Computed values

compound	symmetry	case	method	remark	result
Sc3In3Ga2N8	C2/m	-	GW (G0W0@PBEsol)	-	computed widest DOS gap near the Fermi level E_F 1.936 eV; computed E_LUMO − E_HOMO 1.936 eV
monoclinic BaSe2O5	No. 15	2D slab, 2L	r2SCAN+rVV10	-	EA 2.79 eV
Cu5Rh	-	(010) slab, about 7 Å thick, with platinum in place of the outermost copper	vdW-DF3-opt1	-	work function φ 5.79 eV
epsilon-InSe	-	Na substitutional on Se (site 2 of 2), 1 out of 16	HSE06+D3(BJ)	doubtful: it includes the strain energy of another functional's geometry	ΔE_sub 1.76 eV
monoclinic In2Ag6Ni3	No. 12	-	PET-OMat-S (machine-learned potential)	-	ΔH_f 0.08 eV per atom
trigonal Pb3Se2Te	No. 164	(11-20) surface, 6.6 Å slab	DFT-r2SCAN	-	EA 4.42 eV
orthorhombic ordered Ba0.5Sr0.5Au2	No. 71	-	DFT-HSE06	-	average DOS within approximately ±0.2 eV of the Fermi level 0.265 states/eV per atom
monoclinic SnZrS3Se	No. 12	neutral Zr vacancy, supercell of 24 atoms	DFT-HSE06	-	computed widest DOS gap near the Fermi level E_F 0.756 eV; computed E_LUMO − E_HOMO 0.756 eV